First-principles data

[DFT-r2SCAN] Sc2TiN2 in Immm, No. 71: density = 4.25 g cm⁻³, energy relative to competing phases = 121 meV per atom, atomization energy per atom = 6.10 eV atom⁻¹, DOS(EF) = 0.59 per eV per atom
[r2SCAN+rVV10] aragonite-type PbCO3: density = 6.71 g cm⁻³, energy relative to competing phases = -86 meV per atom, atomization energy per atom = 5.38 eV atom⁻¹; vs experimental value: density 6.55 g/cm³ (cerussite, aragonite type, specific gravity), cohesive energy 2358.3 kJ/mol (standard enthalpy of atomisation at 298 K)
[DFT-r2SCAN] In3S4 in C2/m: density = 4.92 g cm⁻³, energy relative to competing phases = 48 meV per atom, atomization energy per atom = 3.40 eV atom⁻¹, DOS(EF) = 0.17 per eV per atom
[DFT-PBEsol] Y2Ge in Cmcm, No. 63: density = 5.45 g cm⁻³, energy relative to competing phases = 78 meV per atom, DOS(EF) = 0.49 per eV per atom
[DFT-r2SCAN] BaMg4Ag in Pmma, No. 51: density = 3.41 g cm⁻³, energy relative to competing phases = 26 meV per atom, atomization energy per atom = 2.08 eV atom⁻¹, DOS(EF) = 0.66 per eV per atom
[DFT-r2SCAN] Sr2FeN2 in P-1, No. 2: density = 4.65 g cm⁻³, energy relative to competing phases = 12 meV per atom, atomization energy per atom = 4.31 eV atom⁻¹
[DFT-r2SCAN] HfTaC2 in I4_1/amd, No. 141: density = 13.59 g cm⁻³, energy relative to competing phases = 15 meV per atom, atomization energy per atom = 8.30 eV atom⁻¹, DOS(EF) = 0.26 per eV per atom; vs experimental value: Ta0.5Hf0.5C (alloy, rock salt, Fm-3m): density 13.6 g/cm³ (X-ray diffraction)
[DFT-r2SCAN] Sc6Ni2Si in Immm, No. 71: density = 3.97 g cm⁻³, energy relative to competing phases = 39 meV per atom, atomization energy per atom = 4.66 eV atom⁻¹, DOS(EF) = 0.68 per eV per atom